Ga5PAs4 (I-4m2) (-1.6% biaxial strain in the (001) plane) was studied in DFT-r2SCAN, where its energy relative to the unstrained cell equals 4.771 meV/atom and its mean in-plane stress, positive in tension equals -2.196 GPa.

Within DFT-r2SCAN, alpha-silver gallium oxide (R-3m) ([11-20]–[0001] shear strain: +1.5%) is found to have an energy relative to the unstrained cell of 0.113 meV/atom and a shear stress of 0.203 GPa.

eta-AuSn$_4$ (Ccce) (uniaxial strain ∥ [100]: +1.6%) was studied in DFT-r2SCAN (remark: doubtful), where its energy relative to the unstrained cell equals 1.460 meV/atom.

Within DFT-PBEsol, Mg$_4$SSe$_3$ (Pm-3m) (uniaxial strain ∥ [110]: -0.8%) is found to have an energy relative to the unstrained cell of 0.469 meV/atom and a uniaxial stress, positive in tension of -0.925 GPa.

Within DFT-r2SCAN, tetragonal lanthanum niobate (biaxially strained by +0.8% in the (001) plane) is found to have an energy relative to the unstrained cell of 1.403 meV/atom and a mean in-plane stress, positive in tension of 1.953 GPa.

HfNi$_5$ intermetallic (Cmmm) ((100) in-plane biaxial strain of +3%, no out-of-plane cell relaxation) was studied in DFT-PBEsol, where its energy relative to the unstrained cell equals 27.75 meV/atom and its mean in-plane stress, positive in tension equals 11.54 GPa.

Within DFT (LDA), zinc-blende aluminum phosphide (F-43m) (uniaxial strain ∥ [111]: +3.6%) is found to have an energy relative to the unstrained cell of 12.00 meV/atom and a uniaxial stress, positive in tension of 5.350 GPa.

CsAcSeTe (R3m) (uniaxial strain ∥ [0001]: -1.6%) was studied in DFT-r2SCAN, where its energy relative to the unstrained cell equals 1.176 meV/atom and its uniaxial stress, positive in tension equals -0.549 GPa.